According to LDA, substitutional Ag on the Cu site (Ag(Cu)) in stannite-type Cu2CdSnTe4 (1 out of 8) has a substitution energy of 0.0 eV.

At the HSE06 level, substitutional Bi on the Sb site (Bi(Sb)) (next to 2 Nb and 8 Ti) in Ti8Nb2CrSb5 [C2, monoclinic] (1 out of 10) shows a substitution energy of 1.1 eV.